Task: estimate the PBEsol + Boltzmann transport with a constant relaxation time result for TiNiSi-type LaPdSn (r2SCAN-optimized geometry with lattice parameters b < a < c) (remark: the same calculation in r2SCAN missed its lab check on Hall coefficients for a constant mean free path).
Answer: ordinary Hall coefficient R<sub>0</sub> at 295 K in a weak field parallel to a (negative for electron-like carriers) 4.24 ×10⁻¹⁰ m³/C, ordinary R<sub>H</sub> (B ∥ b, B → 0, 295 K) -0.719 ×10⁻¹⁰ m³/C, R<sub>H</sub> (ordinary, B → 0, B ∥ c, T = 295 K, negative if electron-like) 5.73 ×10⁻¹⁰ m³/C and direction-averaged initial slope dρ_H/dB of the ordinary Hall resistivity at 295 K (negative if electron-like) 3.08 ×10⁻¹⁰ m³/C

Q: What does one-shot HSE06 on r2SCAN+rVV10 orbitals and geometries give for a slab model of the orthorhombic Pca21 HfO<sub>2</sub> (110) surface (free-standing, 8 cation layers) (unpassivated film, in-plane lattice biaxially strained by -1.5%, c is the polar axis) (remark: not checked against measurements)?
A: The γ<sub>surf</sub> (mean of both faces, relative to the equally strained crystal) is 1.75 J m⁻², the energy relative to the unstrained bulk monoclinic (P21/c) phase is 582.2 meV per cation and the total energy of the uncleaved crystal at matching strain relative to that of undeformed monoclinic bulk (space group P21/c) is 98.0 meV per cation.

Q: What does transition-state theory on rev-vdW-DF2//r2SCAN+rVV10 give for MoO2Cl2 adsorbed on a full inhibitor layer of trimethoxy(phenyl)silane (bound by SiPh(OMe)3 → SiC9H13O3* + ½ H2; 1.3 per nm²), less one molecule per cell, on clean Mo(110) surface (1.54 nm² surface unit cell, gas-phase pressure of 10 Pa) (remark: not checked against measurements; with estimated vibrations)?
A: The common logarithm of the fraction of sites occupied by the intact molecule at equilibrium at 400 °C, disregarding reactions is 0.0.

Q: What does ωB97M-V/SMD//B3LYP-D4 give for the third transition state in the aqueous oxidation of the Ge-Si bond of Ge(GeH3)2(OH)-SiH3 (a cluster model of SiGe) by HO2⁻ (3 further explicit waters, etchant at 1 mol/L, multistep oxidation; at this point: Ge-O forms and O-O breaks)?
A: The Ge–Si(leaving group) Wiberg bond index is 0.38, the IAO net charge q(Ge) of the central atom is 0.22 e, the IAO partial charge of the leaving silicon atom is 0.85 e and the Ge-O WBO (bond being formed) is 0.09.